Calculated properties

- ordered Ba₂Zn₀.₅Cd₀.₅ (Cmmm), (001)-plane biaxial strain: -4.5%: optB86b-vdW electronic density of states near the Fermi level (within about 0.2 eV) 1.064 states/eV per atom
- In4PSb3 (P3m1): vdW-DF electronic density of states near the Fermi level (within about 0.2 eV) 0.071 states/eV per atom
- PdRhTi₄ (P4/mmm), (001)-plane biaxial strain: -3%, cell clamped out of plane: r²SCAN electronic density of states near the Fermi level (within about 0.2 eV) 0.557 states/eV per atom, energy difference ΔE with respect to the unstrained lattice 34.14 meV atom⁻¹, average in-plane stress (tensile positive) -12.58 GPa
- Sn2Pb3Si3 (Cmm2): PBEsol electronic density of states near the Fermi level (within about 0.2 eV) 0.173 states/eV per atom
- TiRhAl (P63/mmc): PBEsol+SOC electronic density of states near the Fermi level (within about 0.2 eV) 0.700 states/eV per atom
- MoTeS₄ (P2/m), (100)-plane biaxial strain: +3%: LDA electronic density of states near the Fermi level (within about 0.2 eV) 0.772 states/eV per atom, spin polarization near the Fermi level 6.79 %, highest spin moment of any atom 0.689 μB
- Ni3Sn-type InNi₃, -1.6% uniaxial strain parallel to [11̄00]: WC electronic density of states near the Fermi level (within about 0.2 eV) 1.111 states/eV per atom, spin polarization near the Fermi level -40.33 %, highest spin moment of any atom 0.197 μB
- CuPt₄ (I4/mmm): optB88-vdW electronic density of states near the Fermi level (within about 0.2 eV) 1.636 states/eV per atom
- CuRu₄Ta₃ (Pmmm), +3% uniaxial strain parallel to [001]: r2SCAN+SOC electronic density of states near the Fermi level (within about 0.2 eV) 0.304 states/eV per atom, energy difference ΔE with respect to the unstrained lattice 10.53 meV atom⁻¹, tension-positive uniaxial stress 7.554 GPa
- V₂WTaC₄ (P3m1): BLYP electronic density of states near the Fermi level (within about 0.2 eV) 0.799 states/eV per atom
- Be2Au (Fd-3m), on the lattice of Be2Cu: HISS+SOC electronic density of states near the Fermi level (within about 0.2 eV) 0.092 states/eV per atom
- PdB (I4/mmm): BLYP electronic density of states near the Fermi level (within about 0.2 eV) 0.311 states/eV per atom, Fermi velocity averaged over the Fermi surface 4.496 10⁵ m/s